Calculated properties

Compound; Space group; System; Method; Remark; Result
InGaZnO4; P2/m; Ti on Ga's site, with its cations ordered, in its lowest form at each charge; r²SCAN; not checked against measurements; "relaxation volume in charge state +1 with the Fermi level at the valence band maximum 4.5 Å³; trace of the relaxation volume tensor for q = +1, EF at the CBM 7.6 Å³; change in formation energy per unit tensile biaxial strain in the (001) plane for charge state +1 with the Fermi level at the valence band maximum 73 meV/%; strain derivative of the defect formation energy under uniaxial tension along [100], charge state +1, Fermi level at the VBM 19 meV/%"
amorphous SiO2 with 4.1 Si-CH3 per nm²; -; "Cl atom (bonded to Al; one of 3 alike) of intact adsorbed AlCl3, coverage 0.69 per nm²"; r²SCAN ΔSCF on r²SCAN+rVV10 geometries; "its lab check passed, but had no case like this; one small patch, and a learned potential made the glass"; BE(Cl 2p3/2) relative to E_vac of the surface prior to adsorption (single-line experimental calibration) 203.83 eV